Compound; Space group; System; Functional; Remark; Result
Hf2ZrNi4Si4; C2/m; point defect Si_i^{0}, 33-atom cell, from the pure elements; HSE06; doubtful: it includes the strain energy of another functional's geometry; E_f 2.57 eV
Ca2MgAu4Ga3; P-4m2; point defect Au_Ga^{0} (4-fold site), 30-atom cell, from the pure elements; PET-OMat-S (machine-learned potential); -; E_f -0.10 eV
Sn7Ge3Si4; P1; neutral Si vacancy (site 1 of 4), 42-atom cell, from the pure elements; AM05; doubtful: it includes the strain energy of another functional's geometry; E_f -0.82 eV
CdCo2F6; P-31m; (10-10) surface plane, 17.9 Å film; HSEsol; doubtful: the cells may be in different spin or electronic states, so their differences needn't come from the stated change; E_vac − E_CBM 3.11 eV
CdGePAs; Cc; Si substituting for P, 1 in 8; r2SCAN; -; "calculated largest energy gap near the Fermi level 0.493 eV; calculated E_gap (HOMO-LUMO) 0.000 eV"
Hf5Si3; P63/mcm; point defect Gd_Hf (8-fold site), 1 in 20; PBEsol; -; substitution energy E_sub 1.22 eV
Ta4NbIr5; P4/mmm; Sc substituting for Ta (site 2 of 2), 1 in 16; PBEsol; -; substitution energy E_sub -0.01 eV
NiTaO4; I41md; (110) surface plane, 4.6 Å film; HSE06; -; calculated VBM–CBM gap 2.70 eV